| Crystal | System | Functional | Remark | Result |
|---|---|---|---|---|
| HfO<sub>2</sub> (polar orthorhombic Pca2₁) doped with Ho on 18.8% of the cation sublattice and charge-balanced by vacancies on 4.69% of O sites | cell and ions relaxed to zero stress, single Hf<sub>26</sub>Ho<sub>6</sub>O<sub>61</sub> SQS cell | r2SCAN+rVV10 | the polar phase is strongly distorted | Q<sub>Bader</sub>(Ho), mean 2.21 e; Q<sub>Bader</sub>(Hf), mean 2.72 e; Q<sub>Bader</sub>(O), mean -1.38 e |
| holmium-doped ZrO<sub>2</sub>, monoclinic P21/c polymorph, 12.5% cation-site substitution, 3.12% of O sites vacant as compensation | cell and ions relaxed to zero stress, single Zr<sub>28</sub>Ho<sub>4</sub>O<sub>62</sub> SQS cell | r2SCAN+rVV10 | - | Q<sub>Bader</sub>(Ho), mean 2.20 e; Q<sub>Bader</sub>(Zr), mean 2.67 e; Q<sub>Bader</sub>(O), mean -1.35 e |